DFT results

We ran DFT (LDA) on GaAlIn2Se4 (I-42m, no. 121) and found that its bulk elastic modulus is 39 GPa.
We ran PET-OMat-S (machine-learned potential) on Sn2CGe (P-4m2, no. 115) and found that its bulk elastic modulus is 67 GPa.
We ran PET-MAD-S 1.6 (machine-learned potential) on BiMgKCl6 (P312, no. 149) and found that its bulk elastic modulus is 17 GPa.
We ran DFT-PBEsol on IrScSi3 (I4mm, no. 107) and found that its bulk elastic modulus is 139 GPa.